r2SCAN+rVV10 run on bare Cu(111) surface, surface Cu atom (bonded to 9 Cu, and to N of the adsorbate; 0.2 Å above the adsorbate-free surface's top heavy atom) beside the adsorbed product of the step NMe2* → MeN=CH2* + H* (earlier: NMe2 is adsorbed alone), 1.14 nm⁻² coverage (remark: the product may have lower forms) finished: shortest bond length Cu-Cu = 2.52 Å, longest bond length Cu-Cu = 2.62 Å, bond length Cu-N (to the adsorbate) = 2.05 Å